1. Al/Cu(100) (fcc Cu) at 7.8 Al atoms/nm² after random deposition and annealing, averaged over 2 configurations, surface cell area 102 Å²: LAK + Boltzmann transport (remark: the same calculation in r2SCAN missed its lab check; the added atoms have clustered) diffuseness 1 - p of electron scattering (share of drift momentum lost, 0 if specular) 0.770, added resistivity times thickness per surface of a thick film 8.78 μΩ cm nm
2. I4/mmm Pt2Si(112) with one adsorbed C atom per cell, surface cell area 137 Å²: r²SCAN + Boltzmann transport (remark: this method missed its lab check on pure metals) diffuseness 1 - p of electron scattering (share of drift momentum lost, 0 if specular) 0.838, added resistivity times thickness per surface of a thick film (averaged over current directions) 25.12 μΩ cm nm, added resistivity times thickness per surface of a thick film (current along [11-1]) 20.45 μΩ cm nm, added resistivity times thickness per surface of a thick film (current along [1-10]) 29.79 μΩ cm nm, diffuse-scattering cross-section per defect 6.7 Å², rise in resistivity times thickness over the clean surface's, scaled to one defect per nm² 2.01 μΩ cm nm
3. D019 Al3Y(0001) with one adsorbed F atom per cell, surface cell area 137 Å²: LAK + Boltzmann transport (remark: the same calculation in r2SCAN missed its lab check on pure metals; includes a change of the whole surface's reconstruction) diffuseness 1 - p of electron scattering (share of drift momentum lost, 0 if specular) 0.657, added resistivity times thickness per surface of a thick film 37.67 μΩ cm nm, diffuse-scattering cross-section per defect 46.8 Å², rise in resistivity times thickness over the clean surface's, scaled to one defect per nm² 26.80 μΩ cm nm
4. (100) surface of CsCl-type NiAl with one Ni atom per periodic cell adsorbed on its terminating Al plane, surface cell area 131 Å²: r²SCAN + Boltzmann transport (remark: this method missed its lab check on pure metals) diffuseness 1 - p of electron scattering (share of drift momentum lost, 0 if specular) 0.238, added resistivity times thickness per surface of a thick film 2.70 μΩ cm nm, diffuse-scattering cross-section per defect 28.3 Å², rise in resistivity times thickness over the clean surface's, scaled to one defect per nm² 3.21 μΩ cm nm
5. Cl-adsorbed NiSi(010) surface in the MnP structure, 1 Cl atom per cell, surface cell area 114 Å²: LAK + Boltzmann transport (remark: the same calculation in r2SCAN missed its lab check on pure metals) diffuseness 1 - p of electron scattering (share of drift momentum lost, 0 if specular) 0.584, added resistivity times thickness per surface of a thick film (averaged over current directions) 12.70 μΩ cm nm, added resistivity times thickness per surface of a thick film (current along [100]) 9.19 μΩ cm nm, added resistivity times thickness per surface of a thick film (current along [001]) 16.21 μΩ cm nm, diffuse-scattering cross-section per defect 21.0 Å², rise in resistivity times thickness over the clean surface's, scaled to one defect per nm² 4.57 μΩ cm nm
6. Al-terminated L12 Al3Sc(100) with 8.2 O atoms per nm², deposited at random and annealed, averaged over 2 configurations, surface cell area 134 Å²: LAK + Boltzmann transport (remark: the same calculation in r2SCAN missed its lab check on pure metals) diffuseness 1 - p of electron scattering (share of drift momentum lost, 0 if specular) 0.760, added resistivity times thickness per surface of a thick film 20.44 μΩ cm nm
7. Cu3Au-type Al$_3$Lu(111) with one adsorbed nitrogen atom per surface cell, surface cell area 120 Å²: LAK + Boltzmann transport (remark: the same calculation in r2SCAN missed its lab check on pure metals) diffuseness 1 - p of electron scattering (share of drift momentum lost, 0 if specular) 0.711, added resistivity times thickness per surface of a thick film 15.72 μΩ cm nm, diffuse-scattering cross-section per defect 8.1 Å², rise in resistivity times thickness over the clean surface's, scaled to one defect per nm² 1.78 μΩ cm nm
8. L12 Al3Li(111) with 8.1 O atoms per nm², deposited at random and annealed, mean of 2 samples, 111 Å² surface cell: LAK + Boltzmann transport (remark: the same calculation in r2SCAN missed its lab check on pure metals) diffuseness 1 - p of electron scattering (share of drift momentum lost, 0 if specular) 0.876, added resistivity times thickness per surface of a thick film 12.92 μΩ cm nm
9. body-centered cubic Mo(111) with one adsorbed C atom in each surface cell, surface cell area 155 Å²: PBEsol + Boltzmann transport (remark: the same calculation in r2SCAN missed its lab check) diffuseness 1 - p of electron scattering (share of drift momentum lost, 0 if specular) 0.898, added resistivity times thickness per surface of a thick film 10.10 μΩ cm nm, diffuse-scattering cross-section per defect -8.9 Å², rise in resistivity times thickness over the clean surface's, scaled to one defect per nm² -1.00 μΩ cm nm
10. D022 Al3Ti(112) under a thin melt-quenched SiO2 layer, layer coverage 38 nm⁻², mean over 2 configurations, surface supercell area 110 Å²: PBEsol + Boltzmann transport (remark: the same calculation in r2SCAN missed its lab check on pure metals; a learned potential made the layer) diffuseness 1 - p of electron scattering (share of drift momentum lost, 0 if specular) 0.925, added resistivity times thickness per surface of a thick film (averaged over current directions) 23.34 μΩ cm nm, added resistivity times thickness per surface of a thick film (current along [11-1]) 27.83 μΩ cm nm, added resistivity times thickness per surface of a thick film (current along [1-10]) 18.85 μΩ cm nm
11. H/fcc Al(111) (ordered, one H atom per 1×1 cell), 1×1 lateral periodicity: LAK + Boltzmann transport (remark: the same calculation in r2SCAN missed its lab check; the layer's order was imposed; the layer has no moiré or disorder to scatter from) diffuseness 1 - p of electron scattering (share of drift momentum lost, 0 if specular) 0.994, added resistivity times thickness per surface of a thick film 9.61 μΩ cm nm
12. F-adsorbed RhAl(110) surface in the CsCl structure, 1 F atom per cell, surface cell area 100 Å²: PBEsol + Boltzmann transport (remark: the same calculation in r2SCAN missed its lab check on pure metals; a wider cell would probably scatter more) diffuseness 1 - p of electron scattering (share of drift momentum lost, 0 if specular) 0.258, added resistivity times thickness per surface of a thick film (averaged over current directions) 7.15 μΩ cm nm, added resistivity times thickness per surface of a thick film (current along [001]) 8.15 μΩ cm nm, added resistivity times thickness per surface of a thick film (current along [1-10]) 6.13 μΩ cm nm, diffuse-scattering cross-section per defect 15.7 Å², rise in resistivity times thickness over the clean surface's, scaled to one defect per nm² 4.33 μΩ cm nm